copper(II) aluminate spinel; DFT-r2SCAN; reflectance (450 nm) 12 %; reflectance (550 nm) 9 %; reflectance (633 nm) 9 %; reflectance (650 nm) 8 %
ScRhZn (Cmcm); DFT-r2SCAN; reflectance (450 nm) 42 %; reflectance (550 nm) 48 %; reflectance (633 nm) 52 %; reflectance (650 nm) 52 %
hexagonal WTiP (P-62m); DFT-r2SCAN; reflectance (450 nm) 55 %; reflectance (550 nm) 60 %; reflectance (633 nm) 56 %; reflectance (650 nm) 55 %
cubic GaIrRhSc (F-43m); DFT-r2SCAN; reflectance (450 nm) 41 %; reflectance (550 nm) 46 %; reflectance (633 nm) 57 %; reflectance (650 nm) 58 %